Calculated properties

At the SG4 level, ScYLa2O6 in P1 shows a cell volume per atom of 15.4 Å^3/atom.

According to r²SCAN+D3(BJ), ZnLiH3 in R-3c has a directionally averaged hole effective mass (harmonic mean) of 2.438 m_e and a largest normal-mode wavenumber at the simulation cell's Brillouin-zone center of 1716 cm⁻¹.

According to DFT (LDA), InGaAl2N3P in Pm has a formation enthalpy of -0.66 eV atom⁻¹.

At the DFT (LDA) level, Mo2MgSe4 in Fd-3m (remark: not the ground state) shows a net spin moment of 0.76 μ_B/atom.

At the hybrid DFT (HSE06) level, SnPbSc2O6 in R3 (+1% (0001) biaxial strain) shows a strain perpendicular to the (0001) plane of -0.871 %.

At the DFT-PBEsol level, ZnLaSi3 in I-4m2 shows a formation enthalpy of -0.32 eV atom⁻¹.

According to HISS, CuCoRhTa in F-43m (remark: without LO-TO splitting) has a highest optical phonon frequency at Γ of 243 cm⁻¹.

At the PET-OMat-S (machine-learned potential) level, CaCs2BrClI2 in Immm shows a GH of 5.83 GPa, a VRH Young's modulus of 15.14 GPa, a largest normal-mode wavenumber at the simulation cell's Brillouin-zone center of 220.8 cm⁻¹, an energy of mixing ΔE_mix (reference states: Cs2CaCl2I2 and Cs2CaBr2I2, both in space group I4/mmm) of 0.527 meV per atom, a Poisson's ratio νH in the Hill approximation of 0.298 and a vL (polycrystal) of 2.379 km s⁻¹.